First-principles data

Crystal  Case  Theory  Remark  Result
amorphous Si3N4 with 4.3 NH2 and 4.3 NH per nm²  reaction N-H* + Si3H8 → N-SiH2(SiH3)* + SiH4, 1.16 nm² cell, gas at 10 Pa  transition-state theory on ωB97M-V//r²SCAN+rVV10  not checked against measurements; its edge-sharing tetrahedra may be unusually reactive; one patch of a glass that a learned potential made; other bonds change too; the slab has a lower form  E_a for desorption of the gaseous product (Arrhenius, 250 °C) 0.27 eV; 250 °C desorption rate constant of the gaseous product, as log10(k/s⁻¹) 12.1
amorphous SiO2 with a methylated surface, used as a model of SiOCH, having 2.8 Si-CH3 and 1.4 OH per square nanometer  reaction Co(CO)3(NO) → Co(CO)2(NO)* + CO, 1.45 nm² cell, gas at 10 Pa  transition-state theory on rev-vdW-DF2//r²SCAN+rVV10  not checked against measurements; one patch of a glass that a learned potential made; the slab may have a lower form  E_a for desorption of the gaseous product (Arrhenius, 250 °C) 0.29 eV; 250 °C desorption rate constant of the gaseous product, as log10(k/s⁻¹) 11.9
amorphous TiO2 with 4.1 OH/nm²  reaction O-H* + Ru(EtCp)2 → O-Ru(EtCp)* + EtCpH (Ru(EtCp)2 = bis(ethylcyclopentadienyl)ruthenium) at a full inhibitor layer of ethanol (bound by EtOH + OH* → C2H5O* + H2O; 4.1 per nm²), less one molecule per cell,, 1.46 nm² cell, gas at 10 Pa  transition-state theory on rev-vdW-DF2//r²SCAN+rVV10  not checked against measurements; one patch of a glass that a learned potential made; the separated products may be too high; with estimated vibrations  E_a for desorption of the gaseous product (Arrhenius, 250 °C) 1.36 eV; 250 °C desorption rate constant of the gaseous product, as log10(k/s⁻¹) 5.1
amorphous Al2O3 with 7.2 OH/nm²  reaction O-H* + WF6 → O-WF5* + HF, 1.11 nm² cell, gas at 10 Pa  transition-state theory on r²SCAN+rVV10  not checked against measurements; one patch of a glass that a learned potential made; other bonds change too; the slab has a lower form  E_a for desorption of the gaseous product (Arrhenius, 250 °C) 0.72 eV; log10 of the pre-exponential of the product desorption step in s⁻¹ at 250 °C 15.9; 250 °C desorption rate constant of the gaseous product, as log10(k/s⁻¹) 8.9
amorphous WO3 with an OH density of 4.1 nm⁻², as a model of native W oxide  reaction O-H* + Ru(acac)2(CO)2 → O-Ru(acac)(CO)2* + Hacac (Ru(acac)2(CO)2 = bis(acetylacetonato)dicarbonylruthenium), 1.46 nm² cell, gas at 10 Pa  transition-state theory on optB88-vdW//r²SCAN+rVV10  not checked against measurements; one patch of a glass that a learned potential made  E_a for desorption of the gaseous product (Arrhenius, 250 °C) 0.87 eV; 250 °C desorption rate constant of the gaseous product, as log10(k/s⁻¹) 10.2
amorphous HfO2 with 6.7 OH/nm²  reaction [C4H9S]* + MoO2Cl2 → Cl* + [C4H9S]MoO2Cl at a full inhibitor layer of butanethiol (bound by BuSH + OH* → C4H9S* + H2O; 3.3 per nm²), less one molecule per cell,, 1.19 nm² cell, gas at 10 Pa  transition-state theory on r²SCAN+rVV10  not checked against measurements; one patch of a glass that a learned potential made; with estimated vibrations  E_a for desorption of the gaseous product (Arrhenius, 400 °C) 1.08 eV; log10 of the pre-exponential of the product desorption step in s⁻¹ at 400 °C 19.9; 400 °C desorption rate constant of the gaseous product, as log10(k/s⁻¹) 11.8
hexagonal-phase La2O3(0001) hydroxylated to 10.0 OH groups/nm²  reaction O-H* + HfCl4 → O-HfCl3* + HCl, 1.20 nm² cell, gas at 10 Pa  transition-state theory on HSE06-D3(BJ)//r²SCAN+rVV10  not checked against measurements; other bonds change too; the slab has a lower form; the surface has many forms, and lower ones may exist; with estimated vibrations  E_a for desorption of the gaseous product (Arrhenius, 250 °C) 0.47 eV; 250 °C desorption rate constant of the gaseous product, as log10(k/s⁻¹) 12.7
pristine Cu(111)  reaction C4H4N* + H2O → pyrrole + OH* at a full inhibitor layer of pyrrole (bound by pyrrole → C4H4N* + ½ H2; 4.0 per nm²), 1.48 nm² cell, gas at 10 Pa  transition-state theory on r²SCAN+rVV10  this method missed its lab check on layers' densities and losses; other bonds change too  E_a for desorption of the gaseous product (Arrhenius, 250 °C) 0.99 eV; log10 of the pre-exponential of the product desorption step in s⁻¹ at 250 °C 18.0; 250 °C desorption rate constant of the gaseous product, as log10(k/s⁻¹) 8.5
amorphous Ta2O5 with 4.7 OH/nm²  reaction O-H* + Ru(EtCp)2 → O-Ru(EtCp)* + EtCpH (Ru(EtCp)2 = bis(ethylcyclopentadienyl)ruthenium) at a full inhibitor layer of aniline (bound by aniline + OH* → C6H6N* + H2O; 3.9 per nm²), less one molecule per cell,, 1.27 nm² cell, gas at 10 Pa  transition-state theory on rev-vdW-DF2//r²SCAN+rVV10  not checked against measurements; one patch of a glass that a learned potential made; the slab has a lower form; with estimated vibrations  E_a for desorption of the gaseous product (Arrhenius, 250 °C) 1.59 eV; 250 °C desorption rate constant of the gaseous product, as log10(k/s⁻¹) 4.4